Calculated properties

Formula; Space group; Theory; ΔEf [eV/atom]
Ca₃SiO; Imma, orthorhombic; r2SCAN meta-GGA; -1.6
Cu₂HgSnTe₂Se₂; C2, monoclinic; r2SCAN+rVV10; -0.2